Within DFT-PBEsol, the band of the bend of OH bonded to Ga (mixed with the bend of OH bonded to two Zn; the higher in wavenumber of 2 such; one mode per cell) at the reacting site before the step O-H* + O-AlMe2* → (O)2AlMe* + CH4 (earlier: AlMe3 monomer binds at O-H and loses Me as CH4) on amorphous InGaZnO$_4$ surface with 6.9 OH groups per nm² (cell covering 1.2 square nanometres) (remark: not checked against measurements; one small patch, and a learned potential made the glass) is found to have an infrared band strength per cell for out-of-plane polarisation of 1.8 km/mol.

Within DFT-PBEsol, the band of the scissor of NH2 bonded to Si (2 modes per cell) at the reacting site after the step N-H* + Hf(NMe2)4 → N-Hf(NMe2)3* + HNMe2 on NH$_2$/NH-terminated amorphous Si$_3$N$_4$ (4.3 NH$_2$/nm², 4.3 NH/nm²) (cell covering 1.2 square nanometres) (remark: not checked against measurements; one small patch, and a learned potential made the glass; the product may have lower forms) is found to have an infrared band strength per cell for out-of-plane polarisation of 16 km/mol.

The band of the rock of CH3 bonded to N (the highest in wavenumber of 4 such; 3 modes per cell) at the reacting site after the step C-H* + Hf(NMe2)4 → C-Hf(NMe2)3* + HNMe2 on H/diamond(111) (one H on each outermost C) (cell covering 0.9 square nanometres) was studied in rev-vdW-DF2 (remark: not checked against measurements; the product may have lower forms), where its infrared band strength per cell for out-of-plane polarisation equals 9.3 km/mol.

Within DFT-PBEsol, the band of the Si-O stretch of OH bonded to Si (mixed with the motion of the slab's own bonds; the higher in wavenumber of 2 such; 2 modes per cell) at the reacting site after the step O-SiMe3* + SiH2Cl2 → O-SiH2Cl* + SiMe3Cl (earlier: SiMe3(NMe2) binds at O-H and loses NMe2 as HNMe2) on α-cristobalite SiO2(101) with 4.9 single silanols per nm² (1.6 nm² cell) (remark: not checked against measurements; the product may have lower forms) is found to have an infrared band strength per cell for out-of-plane polarisation of 21 km/mol.

The band of the S-H stretch of weakly hydrogen-bonded SH bonded to Ge (one mode per cell) at the reacting site before the step S-H* + HfCl4 → S-HfCl3* + HCl on Ge(100)-(2×1), with one SH and one H on each dimer, and every SH on the same side of the row (1.3 nm² cell) was studied in rev-vdW-DF2 (remark: not checked against measurements), where its infrared band strength per cell for out-of-plane polarisation equals 0.1 km/mol.

The band of the N-H stretch of NH bonded to two Hf and Mo (one mode per cell) at the reacting site after the step N-H* + MoO2Cl2 → N-MoO2Cl* + HCl on aminated monoclinic-phase HfO$_2$(001) surface with 3.8 nm⁻² bridging NH$_2$ plus 3.8 nm⁻² bridging OH (cell covering 1.1 square nanometres) was studied in DFT-PBEsol (remark: not checked against measurements; the product may have lower forms), where its infrared band strength per cell for out-of-plane polarisation equals 1.1 km/mol.

Within DFT-PBEsol, the band of the bend of OH bonded to three La (the highest in wavenumber of 3 such; one mode per cell) at the reacting site before the step O-HfCl3* + H2O → O-HfCl2(OH)* + HCl (earlier: HfCl4 binds at O-H and loses Cl as HCl) on hydroxylated hexagonal La2O3(0001), with 10.0 OH per nm² (1.2 nm² cell) (remark: not checked against measurements; one of several forms of this termination) is found to have an infrared band strength per cell for out-of-plane polarisation of 0.2 km/mol.

Within r²SCAN+rVV10, the band of the C-H stretch of CH3 bonded to O (the highest in wavenumber of 3 such; one mode per cell) at the reacting site before the step OMe* + H* → MeOH (earlier: MeOH dissociates at a bond to H) on bare Ir(111) (1.0 nm² cell) (remark: not checked against measurements) is found to have an infrared band strength per cell for out-of-plane polarisation of 19 km/mol.

The band of the symmetric N-C stretch of CH3 bonded to N (one mode per cell) at the reacting site after the step SiMe3(NMe2) → SiMe3* + NMe2* on clean Cu(110) (cell covering 1.1 square nanometres) was studied in DFT-PBEsol (remark: not checked against measurements; the product may have lower forms), where its infrared band strength per cell for out-of-plane polarisation equals 11 km/mol.

Within DFT-PBEsol, the band of the antisymmetric C-H stretch of CH3 bonded to Si (6 modes per cell) at the reacting site after the step O-H* + SiMe3(NMe2) → O-SiMe3* + HNMe2 on Si(111) with each topmost Si atom capped by a single OH group (cell covering 1.2 square nanometres) (remark: not checked against measurements; an idealized termination; the product may have lower forms; rough, from few k-points) is found to have a sum of the two in-plane components of the infrared intensity per cell of 43 km/mol.

The band of the symmetric C-H stretch of CH3 bonded to C (one mode per cell) at the reacting site after the step AlMe2(OiPr) → AlMe(OiPr)* + Me* on clean Ru(0001) (cell covering 1.0 square nanometres) was studied in DFT-PBEsol (remark: not checked against measurements; the product may have lower forms), where its infrared band strength per cell for out-of-plane polarisation equals 6.2 km/mol.

Within rev-vdW-DF2, the band of the O-H stretch of hydrogen-bonded OH bonded to Al and Hf (one mode per cell) at the reacting site after the step O-H* + HfCl4 → O-HfCl3* + HCl on AlN(10$\bar{1}$0) passivated with one OH group on every outermost Al and one H atom on every outermost N (cell covering 0.9 square nanometres) (remark: not checked against measurements; the product may have lower forms) is found to have an infrared band strength per cell for out-of-plane polarisation of 0.5 km/mol.

The band of the in-plane vibration of H bonded to three Mo (the higher in wavenumber of 2 such; one mode per cell) at the reacting site before the step Et* + H* → C2H6 (earlier: C2H6 dissociates at a bond to H) on clean Mo(110) (cell covering 1.1 square nanometres) was studied in r²SCAN+rVV10 (remark: not checked against measurements), where its infrared band strength per cell for out-of-plane polarisation equals 0.1 km/mol.

Within rev-vdW-DF2, the band of the antisymmetric C-H stretch of CH3 bonded to C (mixed with the C-H stretch of CH2 bonded to two C; 2 modes per cell) at the reacting site after the step O-H* + Si(nPr)Cl3 → O-Si(nPr)Cl2* + HCl on hydroxylated alpha-Al$_2$O$_3$ (0001) carrying 15.3 × 10¹⁴ bridging OH/cm² (cell covering 1.4 square nanometres) (remark: not checked against measurements; the product may have lower forms) is found to have an infrared band strength per cell for out-of-plane polarisation of 11 km/mol.